DFT results

We ran Boltzmann equation in PET-MAD, on a structure that the potential relaxed and DFT didn't on Na<sub>3</sub>TlPd<sub>10</sub>Se<sub>12</sub> (space group Amm2, #38) (temperature: 300) and found that its orientationally averaged κ<sub>ph</sub> at T = 300 K from the BTE with MLIP force constants is 0.79 W/mK, its BTE-calculated κ<sub>latt</sub> in the direction of easiest heat flow at 300 K (ML interatomic potential) is 0.85 W/mK, its smallest eigenvalue of κ<sub>lat</sub> (ML potential, phonon BTE, T = 300 K) is 0.74 W/mK, its MLIP-based Boltzmann-transport lattice thermal conductivity anisotropy (highest/lowest direction) at 300 K is 1.15, its mean phonon thermal conductivity κ<sub>ph</sub> at 300 K for isotopically pure material (Boltzmann transport, machine-learned force field) is 0.80 W/mK and its MLIP-BTE average phonon linewidth normalized by frequency at 300 K is 4.16 %. When SrWO4 (space group I41/amd) (temperature: 300) is calculated with Boltzmann equation in PET-MAD, on a structure that the potential relaxed and DFT didn't, the orientationally averaged κ<sub>ph</sub> at T = 300 K from the BTE with MLIP force constants is 2.48 W/mK, the BTE-calculated κ<sub>latt</sub> in the direction of easiest heat flow at 300 K (ML interatomic potential) is 3.15 W/mK, the smallest eigenvalue of κ<sub>lat</sub> (ML potential, phonon BTE, T = 300 K) is 2.14 W/mK, the MLIP-based Boltzmann-transport lattice thermal conductivity anisotropy (highest/lowest direction) at 300 K is 1.47, the mean phonon thermal conductivity κ<sub>ph</sub> at 300 K for isotopically pure material (Boltzmann transport, machine-learned force field) is 2.48 W/mK and the MLIP-BTE average phonon linewidth normalized by frequency at 300 K is 5.08 %. As measured, SrWO4 (I41/a) has a thermal conductivity of 3 W/(m K) (single crystal, 298 K).